Simulation summary

amorphous Si3N4 with 4.3 NH2 and 4.3 NH per nm², reaction N-H* + Hf(MeCp)2Me(OMe) → N-Hf(MeCp)2(OMe)* + CH4 (Hf(MeCp)2Me(OMe) = methoxo(methyl)bis(methylcyclopentadienyl)hafnium) at a full inhibitor layer of acetic acid (bound by AcOH + NH2* → C2H3O2* + NH3; 4.3 per nm²), less one molecule per cell,, 1.16 nm² cell, gas at 10 Pa by transition-state theory on HSE06-D3(BJ)//r²SCAN+rVV10 (remark: not checked against measurements; a spectator ligand has slipped on or left its metal; its edge-sharing tetrahedra may be unusually reactive; one patch of a glass that a learned potential made; the slab has a lower form; with estimated vibrations) -> base-10 logarithm of the per-site net rate in s⁻¹ at 150 °C, assuming no competing reactions -18.1, base-10 logarithm of the per-site net rate in s⁻¹ at 250 °C, assuming no competing reactions -15.5, base-10 logarithm of the per-site net rate in s⁻¹ at 350 °C, assuming no competing reactions -13.8
Al/Co-terminated CoAl(110) with adsorbed AlHCl2 by RPBE//rev-vdW-DF2 (remark: the same calculation in rev-vdW-DF2 missed its lab check on binding energies) -> harmonic free energy of adsorption at 10 Pa and 200 °C -0.74 eV, harmonic free energy of adsorption at 10 Pa and 300 °C -0.50 eV, harmonic free energy of adsorption at 10 Pa and 400 °C -0.25 eV
amorphous Al2O3 with 7.2 OH per nm², (cyclopentadienyl)trimethoxohafnium adsorbed, 1.11 nm² cell by transition-state theory on HSE06-D3(BJ)//r²SCAN+rVV10 (remark: not checked against measurements; one patch of a glass that a learned potential made; the slab has a lower form) -> kB T² d ln k_des/dT for molecular desorption at 250 °C 1.85 eV, decadic logarithm of the molecular desorption rate constant in s⁻¹ at 150 °C 0.7, decadic logarithm of the molecular desorption rate constant in s⁻¹ at 250 °C 5.0, decadic logarithm of the molecular desorption rate constant in s⁻¹ at 350 °C 7.8, decadic logarithm of the molecular desorption rate constant in s⁻¹ at 450 °C 9.9
a-SiO2 surface, OH coverage 4.1 nm⁻², reaction O-H* + O-HfI3* → (O)2HfI2* + HI (later ligand exchange; following O-H* + HfI4 → O-HfI3* + HI; the grafted Hf is bonded to one O and one OH of the surface), 1.45 nm² cell by rev-vdW-DF2//r²SCAN+rVV10 (remark: not checked against measurements; one patch of a glass that a learned potential made) -> reaction energy with products at infinite separation 0.57 eV, reaction energy to separated products at the most favorable site found 0.44 eV, ΔE(ads. products), pre-desorption reaction energy 0.20 eV, desorption energy of the gaseous product 0.36 eV
dissociation of adsorbed SiOH into adsorbed OH and Si on Mo(110) by harmonic transition-state theory on optB88-vdW//rev-vdW-DF2 (remark: the same calculation in rev-vdW-DF2 missed its lab check on barriers) -> log10 of the rate constant of the forward reaction in s⁻¹ at 200 °C 4.3, log10 of the rate constant of the forward reaction in s⁻¹ at 300 °C 5.6, log10 of the rate constant of the forward reaction in s⁻¹ at 400 °C 6.6, log10 of the backward rate constant in site⁻¹ s⁻¹ at 300 °C and unit coverages 4.0
Lu-doped layered hexagonal GaN (16.7% of cation sites, layers held flat), clamped to the wurtzite phase's (0001) plane at -2% biaxial strain, one quasi-random Ga40Lu8N48 cell by DFT-LDA (remark: not checked against measurements) -> energy relative to the wurtzite film 554.2 meV per formula unit
reaction Ru(acac)2(CO)2* → Ru(acac)(CO)2* + acac* on Ru(0001) precovered with 1.3 acac per nm², 1.59 nm² cell, acac: acetylacetonate by r²SCAN+rVV10//rev-vdW-DF2 (remark: the same calculation in rev-vdW-DF2 missed its lab check on clean surfaces' barriers; the barrier may be too high, as the path starts above the reactants' lowest state; the saddle is mainly another motion than the bond's breaking) -> activation barrier relative to the adsorbed reactant 1.10 eV
CH2CHCHO adsorbed on the Cu(111) surface by RPBE//rev-vdW-DF2 (remark: the same calculation in rev-vdW-DF2 missed its lab check) -> adsorption energy, with more negative values meaning stronger binding 0.40 eV, formation energy (gas-phase references: CH4, H2O, H2) 5.23 eV
TiN [Fm-3m], V_N–H complex, H next to 6 Ti by RPBE on rescaled r²SCAN geometries (remark: not checked against measurements) -> binding energy Eb between the vacancy and the H interstitial (zero-point vibrations omitted, positive if binding is favourable) 2.66 eV, energy released when the vacancy captures an interstitial H atom (positive if exothermic, with r²SCAN zero-point correction) 2.74 eV
Si(110) surface with each topmost Si atom bonded to one H atom, etch step (*Si)(*SiH)2SiF + H2O(g) → (*Si)(*SiH)SiF(OH) + *SiH2 (H2O breaking the Si-Si chain bond), 1.25 nm² cell by RPBE//r²SCAN+rVV10 (remark: r2SCAN+rVV10 missed its lab check on barriers) -> E_act (adsorbed reactants → TS) 2.21 eV, ΔETS vs. isolated reactants 2.21 eV, energy barrier for the reverse reaction 1.52 eV
gas-phase ion-pair formation e⁻ + GaMe2(NH3) → GaMe(NH3)⁺ + CH3⁻ + e⁻ by B2GP-PLYP-D3(BJ)//ωB97X-D3(BJ) (remark: not checked against measurements) -> minimum energy thermochemically required for the reaction at 0 K 8.26 eV
gaseous Ir(allyl)(CO)⁺, cation of: (allyl)(carbonyl)iridium by ωB97M-V//ωB97X-D3(BJ) -> spin degeneracy of the electronic ground state 2
a-InGaZnO4 at a low density of 4.75 g/cm³, Ga atom (bonded to 4 O; 3.16 Å from the defect) at an O vacancy holding one H (charge -1; as H on metal; the missing O was bonded to 2 In, 1 Ga and 1 Zn; nearest metals Zn at 2.1 Å, Ga at 2.2 Å, In at 2.6 Å, Ga at 3.2 Å and In at 3.2 Å) by LAK on r²SCAN geometries (remark: such values missed their lab check; a learned potential made the glass; it may ionize in a larger cell; metals trap two of the electrons, and in HSE06 such forms are almost never as stable as charge +1; includes a lasting rearrangement of the glass) -> ⁷¹Ga quadrupole coupling C_Q (eQV_zz/h) -17.6 MHz
a-InGaZnO (In:Ga:Zn = 1:1:4), interstitial H (charge 0; as H on metal; nearest metals Zn at 1.8 Å, Zn at 2.1 Å, Ga at 2.4 Å, Zn at 2.4 Å and Zn at 2.9 Å) by LAK on r²SCAN geometries (remark: not checked against measurements; a learned potential made the glass; this form is never the stable one in HSE06) -> second-moment width √M2 of the full In, Ga and H ESR hyperfine envelope 18.0 mT, rms EPR linewidth ΔB_rms (whole pattern, In, Ga and H hyperfine structure, top-contributing nucleus left out) 4.3 mT, spin participation number divided by the number of atoms in the cell (N ≈ 160) 0.040
polar orthorhombic (Pca21) HfO2 with La on 12.5% of the cation sites and Nb on 12.5% of the cation sites, stress-free, one quasi-random Hf24La4Nb4O64 cell, uniform polarization reversal with the polar and spacer layers swapping roles by HSE06 on r²SCAN+rVV10 geometries (remark: not checked against measurements) -> transition-state energy for polarization switching, relative to the initial polar state 12.0 meV per formula unit
the gas-phase reaction Ir(EtCp)(cod) → Ir(EtCp) + cod, cod: 1,5-cyclooctadiene by ωB97M(2)//PBE0-D3(BJ) (remark: not checked against measurements) -> bond dissociation energy at 298 K (as an enthalpy) 534.1 kJ mol⁻¹
Pca2_1 ZrO2 (111) slab in vacuum (5 cation layers), polar axis c, with 3 H2O taken up on each face and 1 × (H⁺ taken off on the positive face and H⁺ added on the negative face) per 46 Å² cell by r²SCAN+rVV10 (remark: not checked against measurements) -> percent change in the distance between cation planes 1 and 2 with respect to the bulk (counting from the positively polarized surface) -1.3 %, percent change in the distance between cation planes 2 and 3 with respect to the bulk (counting from the positively polarized surface) -0.4 %, percent change in the distance between cation planes 3 and 4 with respect to the bulk (counting from the positively polarized surface) -0.1 %, percent change in the distance between cation planes 4 and 5 with respect to the bulk (counting from the positively polarized surface) -0.2 %
I_Se in free-standing monolayer 1T-PtSe2 by dielectric-dependent range-separated hybrid r²SCAN -> most positive stable charge state 1 e, lower limit of the stable charge-state range -1 e
gas-phase electron-impact dissociative ionization TiH3Cl + e⁻ → Cl⁺ + TiH3 + 2e⁻ by r²SCAN-D4//ωB97X-D3(BJ) (remark: not checked against measurements) -> minimum energy thermochemically required for the reaction at 0 K 17.72 eV
cadmium-doped ZnO, rocksalt phase, doping level 16.7% of cation sites, stress-free, one quasi-random Zn40Cd8O48 cell by DFT-LDA (remark: not checked against measurements) -> cell length a 4.293 angstrom
noncentrosymmetric orthorhombic Pca2₁ polymorph of HfO2, (011) film at +3% biaxial strain, uniform polarization reversal with the polar and spacer layers swapping roles by r²SCAN+rVV10 (remark: this method missed its lab check; real films switch at far lower fields) -> intrinsic coercive field for forward switching, from the steepest slope of the energy path 9.2 MV/cm, intrinsic coercive field from max. dE/dP along the path, backward switching 9.2 MV/cm
wurtzite GaN, W interstitial (W_{i}), in its lowest form at each charge by r2SCAN meta-GGA (remark: not checked against measurements) -> min eig(Pij), elastic dipole tensor, q = +4, EF − E_VBM = 0 (positive for expansion) 17.5 eV, intermediate principal double-force moment of the defect (elastic dipole, positive = expansive), charge +4, Fermi level at the top of the valence band 34.3 eV, maximum eigenvalue of the elastic dipole tensor Pij for q = +4 and EF = E_VBM (positive = expansive) 35.6 eV
gas-phase dissociative electron attachment e⁻ + GeH3(SiMe3) → GeH3⁻ + SiMe3 by r²SCAN-D4//ωB97X-D3(BJ) (remark: not checked against measurements) -> minimum energy thermochemically required for the reaction at 0 K 1.48 eV
clean GaAs(001)-β2(2×4), reaction GaCl3(g) → GaCl2* + Cl* (dissociative adsorption; GaCl2 goes to the Ga atom and Cl to the As atom) at a threefold atom at the trench's edge and the dimer atom that it bears (bare Ga and bare As), 2.55 nm² cell by ωB97M-V//r²SCAN+rVV10 (remark: not checked against measurements; one fragment hasn't reached its own site; other bonds change too) -> reaction energy ΔE, separated reactants → product 0.22 eV